DFT results

Calculations on an In atom (with a share of the trapped electrons; neighbours O at 2.10, 2.12, 2.18 and 2.34 Å; nearest metal In at 2.93 Å; 1.58 Å from the defect) at an O vacancy holding one H (charge -1; as H on metal; the missing O was bonded to 2 In, 1 Ga and 1 Zn; nearest metals In at 1.6 Å, In at 2.0 Å, Zn at 2.2 Å, Ga at 3.3 Å and Ga at 3.4 Å) in amorphous form of InGaZnO4 with HSE06 on r²SCAN geometries (remark: such values missed their lab check, which had only other elements; a learned potential made the glass; metals trap two of the electrons, and in HSE06 such forms are almost never as stable as charge +1) yield a C_Q (e²qQ/h) of ¹¹⁵In of 258 MHz and a η (EFG) of 0.30. Calculations on the reaction Si-O + HF → Si-F + H-O of one molecule with one Si-O bond in amorphous fluorinated silicon oxide (SiOF) with 7 at.% fluorine (simulation cell Si36F8O68) (single typical site: bond length 1.62 Å, Si under attack with 4 O neighbors, departing O with 2 Si neighbors and a bond angle of 150°) with r²SCAN+rVV10 (remark: this method missed its lab check on reaction energies; the glass is a bond-switching model) yield a change in Gibbs free energy on reaction at 1 bar per gaseous species and 25 °C of 0.37 eV, a change in Gibbs free energy on reaction at 1 bar per gaseous species and 400 °C of 0.93 eV and a change in Gibbs free energy on reaction at 1 bar per gaseous species and 900 °C of 1.66 eV. Calculations on the gas-phase reaction P(SiH3)Cl2 → PCl2 + SiH3 with PBE0-D3(BJ) yield a d_reactant(P-Si), leaving ligand of 2.280 angstrom, a total Wiberg-Mayer bond order to the leaving ligand of 0.95, a relaxed stretching force constant of the bond being broken of 175 N/m, a Bader fragment charge of the leaving ligand before dissociation of 0.60 e and an electronic dissociation energy to frozen fragments of 255 kJ mol⁻¹. Calculations on the protolytic ligand substitution of NbCl5(g) with (CH3)2NNH2(g) that produces Nb(CH3N(CH3)NH)Cl4(g) and releases HCl(g) with r²SCAN-D4//ωB97X-D3(BJ) (remark: the same calculation in ωB97M-V missed its lab check on transition metals' reaction enthalpies) yield an enthalpy change from reactants to products at 298 K of -26.4 kJ mol⁻¹. Calculations on the etch step *TaCl + *Cl → TaCl2(g) (the Ta is an adatom, and takes Cl from the terrace) on Ta(110) with 3.3×10¹⁴ cm⁻² Cl adsorbed on the terrace (periodic surface cell, 1.23 nm² in area) with rev-vdW-DF2//r²SCAN+rVV10 (remark: not checked against measurements) yield an E_rxn to the adsorbed product state of -0.15 eV. Calculations on reacted SiCl2 (inserted into a surface Ge-Si bond) on Si0.5Ge0.5(100)-(2×1), with one H on each dimer atom (coverage 0.82 per nm²) with r²SCAN on r²SCAN+rVV10 geometries (remark: one random arrangement of the alloy; other products may be lower) yield an adsorption-induced vacuum level shift ΔE_vac (relative to the surface without adsorbate) of 0.30 eV. Calculations on polar orthorhombic (Pca21) ZrO2 with Y on 6.25% of the cation sites, compensating vacancies on 1.56% of the O sites and uncompensated vacancies on 3.12% of the O sites (stress-free, one quasi-random Zr30Y2O61 cell, uniform polarization reversal through the tetragonal structure) with HSE06 on r²SCAN+rVV10 geometries (remark: not checked against measurements) yield a ferroelectric switching energy barrier of 46.1 meV per formula unit. With a mean-field microkinetic model on rev-vdW-DF2 (worse than guessing on published processes), we obtain for three-step thermal ALD of PtSi (Pt(PF3)4/Si2Cl6/H2) on the Si termination of PtSi(011) (axis convention b < a < c) (doses: 10 Pa for 2 s then 100 Pa for 10 s then 100 Pa for 10 s, with 5 s purges) (remark: this model missed its lab check; growth from the precursor alone may be false; saturation is unsure, as dense layers rebuild the surface; unlimited, CVD-like growth from an endless supply of gas, off the film's composition) a net per-cycle Pt growth at 300 °C of 0.94 atoms/nm², a net per-cycle Si growth at 300 °C of 0.00 atoms/nm², a net per-cycle Pt growth at 400 °C of 1.9 atoms/nm² and a net per-cycle Si growth at 400 °C of 0.085 atoms/nm². With a collision-limit estimate on PBE0-D3(BJ), we obtain for the gas-phase reaction CF2Cl2 → CFCl2 + F (remark: not checked against measurements) a maximum possible log10 k∞ at 200 °C, k∞ in s⁻¹ of -32.7, a maximum possible log10 k∞ at 300 °C, k∞ in s⁻¹ of -23.9 and a maximum possible log10 k∞ at 400 °C, k∞ in s⁻¹ of -17.6. Calculations on the (Al_Si + H_i) complex in HfSiO4 (I41/amd) (charge 0, C1 symmetry, local vibrational mode: the 2nd highest of 4, a bend or wag of H across its bond to O) with RPBE at r²SCAN's lattice (remark: may lie within the host's longitudinal optical band) yield a harmonic frequency of 1145 cm⁻¹. With r2SCAN meta-GGA, we obtain for a free-standing (111) slab, 0.22 nm thick, of Ir (Fm-3m) (number of atomic layers N = 1) (remark: the relaxation wasn't fully converged; magnetic here, unlike the bulk, perhaps spuriously) an electronic density of states at the Fermi energy, N(E_F) of 1.49 states/(eV atom). Calculations on a surface Al atom (bonded to 5 O; 1.2 Å below the adsorbate-free surface's top heavy atom) beside reacted SiI4 (split into I3Si (on Al and O) and I (on Al)) on bare α-Al2O3(0001) (coverage 0.73 per nm²) with r²SCAN+rVV10 (remark: other products may be lower) yield a smallest bonded Al–O distance of 1.75 angstrom and a max. Al-O bond distance of 1.92 angstrom. Calculations on N(CH3)2(ads) on Mo(111) (slab area 1.2 × 10⁻¹⁴ cm² per cell) with rev-vdW-DF2 yield a work function at a coverage of 5.8 per nm² of 3.00 eV and a mean Bader charge per adsorbate at 5.8 per nm² of -0.52 e. With PBEsol on HSE06 geometries, we obtain for the (V_Ga + H_i) complex in zincblende GaAs (charge -1, spin 1/2, about Cs symmetry, nucleus: Ga with 4 As at 2.43 to 2.47 Å, 2.43 Å from the atom with the most spin, mean of 2 alike) (remark: probably depends on the cell's size) a site spin magnetisation (Voronoi-cell integration) of 0.007 electrons. Calculations on P42/nmc-phase HfO2 whose cation sites are 6.25% Sc and whose O sites are 1.56% vacant, the vacancies compensating the dopant (epitaxially strained to the (111) plane of the polar phase at +3% biaxial strain, in its own lowest-energy orientation, single Hf30Sc2O63 SQS) with DFT (PBEsol) (remark: not checked against measurements; the tetragonal cell is distorted, and is tetragonal only on average) yield an average ion-clamped dielectric constant ε_∞ of 5.03. Calculations on Ta(cyclo[CCHCHCHCH])Cp adsorbed on Si-terminated TaSi2(10-12) with rev-vdW-DF2 yield a shortest interfacial Ta–Si bond, adsorbate Ta to surface Si of 2.53 angstrom, a shortest bond between an Ta atom of the adsorbate and an Ta atom of the surface of 3.04 angstrom, a shortest interfacial C–Si bond, adsorbate C to surface Si of 1.93 angstrom, a shortest interfacial C–Ta bond, adsorbate C to surface Ta of 2.44 angstrom, a maximum Ta-C bond length within the adsorbate of 2.44 angstrom and a r_max(C–C), adsorbate-internal bonds of 1.52 angstrom. With r²SCAN+rVV10, we obtain for the reaction Si-C + H2 → Si-H + H-C of one molecule with one Si-C bond in amorphous SiBCN containing 8 atomic percent hydrogen (modeled as Si28B24N54C8H10) (at one 1.77 Å bond picked for a low transition state and for a low product, with the attacked Si bonded to 2 N and 1 C, and the leaving C to 1 B and 2 Si at angles of 110° and 117° to the bond, in the product) (remark: the glass is a bond-switching model; other bonds change too; the attacked bond doesn't fully break) a Bader atomic charge Q of the attacked silicon centre of 2.88 e, a QTAIM charge of the leaving C atom of -2.07 e, a Bader charge of the molecule's attacking hydrogen of -0.66 e and a net Bader charge on the transferring H of 0.04 e. Calculations on N_O in monoclinic HfO2 (on O bonded to 3 Hf at 2.08 Å on average, magnetization 1 μB per cell at charge 0 and 0 μB per cell at charge -1, not the lowest-energy form at charge -1) with DD-r²SCAN (remark: one charge is never the lowest (negative U); such values missed their lab check) yield a spectral width of the emission at T = 0 K (e⁻ capture, initial q = 0) of 0.53 eV. With CCSD(T)//ωB97X-D3(BJ), we obtain for the reaction SOCl2(g) + e⁻ → SOCl⁺(g) + Cl(g) + 2e⁻ (remark: not checked against measurements) a 0 K thermochemical threshold energy of 11.59 eV. With RPBE//r²SCAN+rVV10, we obtain for the etch step (*Si)2(*SiH)SiBr + H2O(g) → (*Si)2SiBr(OH) + *SiH2 (H2O breaking the Si-Si dimer bond) on silicon (100) surface in the 2×1 reconstruction with one hydrogen atom at each end of every dimer (simulation box with 1.18 nm² in-plane area) (remark: r2SCAN+rVV10 missed its lab check on barriers) a ΔE‡ relative to the adsorbed reactants of 1.67 eV, a TS energy relative to isolated reactants of 1.81 eV, a ΔE‡_rev of 1.85 eV and a largest energy rise from any state to a later one on the reaction profile (overall barrier) of 1.81 eV. Calculations on the aqueous conversion of [Ti(SO3)(OH)2(H2O)2] (distorted octahedral, singlet, ligand bound by 2 O) to [Ti(SO3)(OH)2(H2O)] (trigonal bipyramidal, singlet, ligand bound by 2 O) (balanced by liquid water; ligand, in any protonation state: sulfite) with LC-ωPBE-D3(BJ)/SMD//B3LYP-D4 with no outer waters (remark: not checked against measurements) yield a standard-state Gibbs free energy change (25 °C) of 6.0 kJ mol⁻¹. With rev-vdW-DF2, we obtain for C/Ru(10-15) adlayer system with atomic C (slab area 1.35 × 10⁻¹⁴ cm² per cell) a work function at a coverage of 0.7 per nm² of 4.93 eV, a mean Bader charge per adsorbate at 0.7 per nm² of -0.73 e, a work function at a coverage of 3.0 per nm² of 5.21 eV and a mean Bader charge per adsorbate at 3.0 per nm² of -0.71 e. With CCSD(T)//ωB97X-D3(BJ), we obtain for the gas-phase dissociative electron attachment e⁻ + i-C4H10 → iBu⁻ + H (parent molecule: isobutane) (remark: not checked against measurements) a 0 K thermochemical threshold energy of 4.21 eV. With RPBE//r²SCAN+rVV10, we obtain for the reaction HfCl* + F* + HCl(g) → HfCl2* + HF(g) at a top Hf atom (originally bonded to 6 F) on (100) HfF4 (periodic surface cell, 1.52 nm² in area) (remark: not checked against measurements; a state may be metastable) a reaction energy of ligand uptake of 0.61 eV. With PBE0-D3(BJ)/SMD//B3LYP-D4 with 12 explicit outer waters, we obtain for the dissociation C2H7NO ⇌ C2H6NO⁻ + H⁺ in water (ligand, in any protonation state: ethanolamine) (remark: the method's mean absolute error on like measurements is 1.6 log units) a negative base-10 logarithm of the acid dissociation constant at 25 °C of 12.5. Calculations on CsCu4S3 (P4/mmm) (r2SCAN-relaxed structure) with r²SCAN with spin–orbit coupling + Boltzmann transport with a constant mean free path (remark: the same calculation in r2SCAN missed its lab check; so anisotropic that a polycrystal's value can lie far from the mean) yield a 295 K ordinary Hall coeff. (low field, B along a, − for electrons, + for holes) of 4.39 ×10⁻¹⁰ m³/C, an ordinary Hall resistivity per unit field ρ_H/B at 295 K for weak B along c (negative for electron-like conduction) of 7.99 ×10⁻¹⁰ m³/C and a 295 K ordinary Hall coeff. (low field, avg. over directions, − for electrons, + for holes) of 5.59 ×10⁻¹⁰ m³/C. With PBE0-D3(BJ)//ωB97X-D3(BJ), we obtain for gaseous W(CO)5(PH3) (name: pentacarbonyl(phosphine)tungsten) (remark: not checked against measurements; the ion is at best metastable) an adiabatic electron affinity EA_ad of 0.69 eV and an anion vertical electron detachment energy (VEDE) of 0.78 eV. With RPBE, we obtain for carbon diffusing interstitially in Fe (Im-3m) (FM, at the highest saddle point for 3D diffusion, C coordinated by 4 Fe) a Bader charge on C of -0.99 e, a V_Bader(C) of 8.4 Å³, a magnetic moment on the C atom of 0.14 Bohr magnetons and a change in total magnetic moment relative to the perfect crystal of -0.7 Bohr magnetons. With r²SCAN on r²SCAN+rVV10 geometries, we obtain for a C atom (bonded to H, C and 2 Co) of intact adsorbed dicobalt hexacarbonyl tert-butylacetylene on bare RuAl(110) (coverage 1.00 per nm²) (remark: at best metastable, as a reacted form is lower) a ground-state q_Bader(C) of -0.39 e, a Bader charge of C with the core hole (hole charge included) of -1.25 e and a gain in QTAIM electron population of the adsorbate due to the core hole (exaggerates the charge transfer) of 0.88. With r²SCAN+rVV10, we obtain for a rutile cell of 8 TiO2 formula units with 2 Ti replaced with Y and 1 O atom removed (most stable configuration found, (001)-oriented film, 0% in-plane biaxial strain, Imm2 symmetry) (remark: not checked against measurements) a strain energy E_strain relative to the zero-stress cell of 0.0 meV per formula unit and a ½(σ_11 + σ_22) in the film plane (positive when tensile) of 0.0 GPa. Calculations on a Ruddlesden-Popper Sr2TiO4 supercell (4 f.u.) in which Sn replaces 2 of the Ti atoms (lowest arrangement found, stress-free, space group P21/c, the ideal Ruddlesden-Popper cell's axes a ≤ b) with DFT-LDA (remark: the same calculation in r2SCAN+rVV10 missed its lab check) yield a soft-mode wavenumber along a of 144 cm⁻¹, a polar soft-mode frequency ω_SM along b of 144 cm⁻¹, a soft TO mode frequency for E ∥ c of 199 cm⁻¹, a soft-mode fraction of the ionic dielectric tensor component ε_ion,aa of 0.19, a fractional soft-mode contribution to ε_ion along b of 0.19 and a ratio of the soft-mode dielectric strength to the ionic permittivity along c of 0.23. With a collision-limit estimate on ωB97M-V//PBE0-D3(BJ), we obtain for the gas-phase reaction Zr(NMe2)3(OiPr) → Zr(NMe2)3 + OiPr (remark: not checked against measurements) a maximum possible log10 k∞ at 200 °C, k∞ in s⁻¹ of -35.4, a maximum possible log10 k∞ at 300 °C, k∞ in s⁻¹ of -25.9 and a maximum possible log10 k∞ at 400 °C, k∞ in s⁻¹ of -19.1.